Nb5CN4 [I4/m] by SevenNet-0 (machine-learned potential) -> energy of formation -0.90 eV/atom
VMn [Pm-3m], Mo_Mn, with 6.25% molybdenum by GGA-PBE -> lattice constant a 2.886 Å, mean distance from the doped site to its 8 nearest neighbours 2.538 Å, change in volume per atom 1.489 %
Ge2SbAuTe5(11-20) slab [P3m1], slab thickness = 4.3 Å by GGA-PBEsol (remark: doubtful: it includes the strain energy of another functional's geometry) -> surface energy 0.30 J/m2
TiTaRu2(110) slab [P4/mmm], slab thickness = 4.4 Å by LDA (VWN) -> density of states within about 0.2 eV of the Fermi level 0.800 states/eV per atom